Computed values

At the LAK on r²SCAN geometries level, a Ga atom (bonded to 5 O at 1.88 to 2.01 Å) in amorphous multicomponent oxide with In, Ga and Zn cations in a mole ratio of 2:1:1 (defect-free quenched configuration #7) (remark: such values missed their lab check; a learned potential made the glass; the sign means little, as η is near 1) shows a ⁷¹Ga quadrupolar coupling constant C_Q of -8.6 MHz.
At the DFT (LDA) level, wurtzite AlN with Ga on 12.5% of the cation sites and Gd on 12.5% of the cation sites (stress-free, one quasi-random Al36Ga6Gd6N48 cell, single domain) (remark: not checked against measurements) shows a piezoelectric constant e33 of 1.64 C/m2, a piezoelectric constant e31 of -0.66 C/m2, a piezoelectric constant e15 of -0.44 C/m2 and a piezoelectric stress constant e31,f of a clamped thin film of -1.32 C/m2.
According to DFT-HSE06, a Si atom (bonded to 4 O at 1.59 to 1.77 Å; 1.7 Å from the defect's centre; 3.4 Å into the amorphous Si4O5N2 from the interface) at an N vacancy (charge +1; 3.7 Å into the amorphous Si4O5N2 from the interface) in a stack of Si₄O₅N₂/Si(001) interface (remark: one small model of the interface; atoms move off their sites) has a silicon partial atomic charge (IAO scheme, ground state) of 1.80 e.
According to harmonic transition-state theory on RPBE//rev-vdW-DF2, H loss from CH₂C(CH)CH₂* to give CH₂C(C)CH₂* and H* on the N-terminated (101̄1) facet of epsilon-TaN has a log10 of the forward rate constant in s⁻¹ at 200 °C of 6.0, a log10 of the forward rate constant in s⁻¹ at 300 °C of 7.2, a log10 of the forward rate constant in s⁻¹ at 400 °C of 8.2 and a log10(k_rev/s⁻¹) at 300 °C, per site at unit coverages of 3.9.
At the ωB97M-V/SMD//B3LYP-D4 level, aqueous-phase scission of the silicon–oxygen bond in Si(OSiH₃)F₂-OSiH₃ (a molecular model for SiO₂) by the HF₂⁻ ion (with 3 extra explicit water molecules and 1 M etchant, via an associative route other than the lowest route identified) (remark: this method missed its lab check) shows an activation free energy at 25 °C (largest rise from the reactants or any earlier minimum) of 24.2 kJ mol⁻¹.
At the r²SCAN+rVV10 level, the reaction O-H* + AlMe3 → O-AlMe2* + CH4 (first ligand exchange) on hydroxylated monoclinic HfO2(001), with 7.6 bridging OH per nm² (slab area 1.06 nm² per cell) shows a difference in surface-normal dipole per cell, reacted surface without any gaseous product minus the step's starting surface (positive towards the vacuum) of -0.37 e Å.
According to HSE06 (partly with r²SCAN force constants) + T-matrix and Boltzmann transport, Li at the In position in zinc-blende indium phosphide (defect charge -2, concentration 1e20 cm⁻³, carrier-phonon scattering not included) (remark: the same calculation in r2SCAN missed its lab check on dopants that give free carriers; the defect's scattering is probably a little low; the change in the bonds probably reaches beyond the atoms calculated) has a lattice thermal conductivity at 300 K with a boundary scattering length of 20 nm of 3.55 W/(m·K), a lattice thermal conductivity at 300 K with a boundary scattering length of 100 nm of 7.29 W/(m·K) and a lattice thermal conductivity at 300 K with a boundary scattering length of 1000 nm of 14.2 W/(m·K).
According to r²SCAN-D4/SMD//B3LYP-D4, the aqueous cleavage of the B-N bond of B(NH2)(OH)-NHB(NH2)2 (a cluster model of boron nitride) by F⁻ (3 additional explicit H₂O, etchant at 1 mol L⁻¹, associative reaction path) (remark: this method missed its lab check) has an activation free energy at 25 °C (largest rise from the reactants or any earlier minimum) of 82.9 kJ mol⁻¹ and a log10(k_Eyring/s⁻¹) per bond at 25 °C with 1 mol/L etchant of -1.7.
According to rev-vdW-DF2, the TiSi(210) slab with one B atom substituted at the Si site 3.4 Å below its Si/Ti-terminated surface (axes b < c < a) has a height of B relative to the top atomic plane of the clean surface of -3.40 Å, an off-centre displacement of the boron atom of 0.13 Å, a nearest-neighbor B–Si distance of 2.18 Å, a nearest-neighbor B–Ti distance of 2.38 Å, an AIM atomic charge q_B of -1.48 e and a largest atomic displacement in the host lattice of 0.20 Å.
At the rev-vdW-DF2//r²SCAN+rVV10 level, MoCl5 adsorbed on a full inhibitor layer of methanethiol (bound by MeSH → CH3S* + ½ H2; 7.8 per nm²) on Mo(110) (clean surface) (simulation cell cross-section 1.54 nm²) (remark: not checked against measurements; the adsorbed precursor is ionized, so this holds only at about one per cell) shows a molecular adsorption energy (negative if bound) of -2.05 eV.
According to rev-vdW-DF2, the elementary step Al(CH₃)Cl₂* + * → Al(CH₃)Cl* + Cl* on Al₃Ta(110) with Al termination has an aluminum-chlorine distance in the activated complex (bond being broken) of 5.41 Å, a magnitude of the TS imaginary frequency with the slab atoms held fixed of 24 1/cm, a q_Bader(ads) at the TS of -1.12 e and a ZPE correction to the forward barrier of -0.01 eV.
At the RPBE level, interstitial F diffusion in gold (Fm3̄m, no. 225) (path: the lowest for long-range travel) (remark: the same calculation in PBEsol missed its lab check) shows a ΔV_m (> 0 if the migration barrier rises under compression) of -0.3 Å³, a biaxial strain sensitivity of the activation energy for migration, (111) plane, tension positive, signed minimum over orientations of -21 meV/%, a rate of change of the diffusion barrier with equibiaxial tensile strain in the (111) plane, highest value over orientations of 9 meV/% and a change in migration barrier per unit tensile strain, uniaxial stress along [100] of 0 meV/%.